Calculated properties

| Crystal | Space group | Theory | E_form [eV atom⁻¹] |
|---|---|---|---|
| tetragonal AlScN2 | P-4m2, tetragonal | MACE-MPA-0 (machine-learned potential) | -1.44 |
| hexagonal AlTi2B | P6_3/mmc, hexagonal | BLYP | -0.42 |